Simulation summary

- gaseous BH2(OH), name: hydroxyborane: binary-encounter-Bethe (BEB) theory on G0W0 levels//ωB97X-D3(BJ) (remark: this method missed its lab check) total electron ionization (EI) cross-section maximum 4.47 Å²
- gaseous SiFI3, name: fluorotriiodosilane: binary-encounter-Bethe (BEB) theory on G0W0 levels//ωB97X-D3(BJ) (remark: this method missed its lab check) total electron ionization (EI) cross-section maximum 19.5 Å²
- gaseous In(NEtMe)3, name: tris(ethylmethylamido)indium: binary-encounter-Bethe (BEB) theory on G0W0 levels//ωB97X-D3(BJ) (remark: this method missed its lab check) total electron ionization (EI) cross-section maximum 40.0 Å²
- gaseous Al(OH)3, name: trihydroxoaluminium: binary-encounter-Bethe (BEB) theory on Hartree-Fock orbitals with an ωB97M-V threshold (remark: this method missed its lab check) total electron ionization (EI) cross-section maximum 7.74 Å²
- gaseous W(CO)4(NH3), name: amminetetracarbonyltungsten: binary-encounter-Bethe (BEB) theory on G0W0 levels//ωB97X-D3(BJ) (remark: not checked against measurements) total electron ionization (EI) cross-section maximum 22.9 Å², electron energy at which the ionization cross section peaks 80 eV
- gaseous Ge(NMe2)2, name: bis(dimethylamido)germanium: binary-encounter-Bethe (BEB) theory on Hartree-Fock orbitals with an ωB97M-V threshold (remark: this method missed its lab check) total electron ionization (EI) cross-section maximum 19.1 Å²
- gaseous CoFCl(tmeda), name: chlorofluoro(tetramethylethylenediamine)cobalt: binary-encounter-Bethe (BEB) theory on G0W0 levels//ωB97X-D3(BJ) (remark: not checked against measurements) total electron ionization (EI) cross-section maximum 29.3 Å², electron energy at which the ionization cross section peaks 84 eV
- gaseous Ni(EtCp), name: (ethylcyclopentadienyl)nickel: binary-encounter-Bethe (BEB) theory on G0W0 levels//ωB97X-D3(BJ) (remark: not checked against measurements) total electron ionization (EI) cross-section maximum 22.7 Å², electron energy at which the ionization cross section peaks 80 eV
- gaseous YF2, name: yttrium difluoride: binary-encounter-Bethe (BEB) theory on G0W0 levels//ωB97X-D3(BJ) (remark: not checked against measurements) total electron ionization (EI) cross-section maximum 7.14 Å², electron energy at which the ionization cross section peaks 86 eV
- gaseous BCl2(NMe3), name: dichloro(trimethylamine)boron: binary-encounter-Bethe (BEB) theory on G0W0 levels//ωB97X-D3(BJ) (remark: this method missed its lab check) total electron ionization (EI) cross-section maximum 20.7 Å²
- gaseous AlH(NEtMe2), name: (ethyldimethylamine)hydridoaluminium: binary-encounter-Bethe (BEB) theory on Hartree-Fock orbitals with an ωB97M-V threshold (remark: this method missed its lab check) total electron ionization (EI) cross-section maximum 17.2 Å²
- gaseous Mo(NMe2), name: (dimethylamido)molybdenum: binary-encounter-Bethe (BEB) theory on G0W0 levels//ωB97X-D3(BJ) (remark: not checked against measurements) total electron ionization (EI) cross-section maximum 16.5 Å², electron energy at which the ionization cross section peaks 66 eV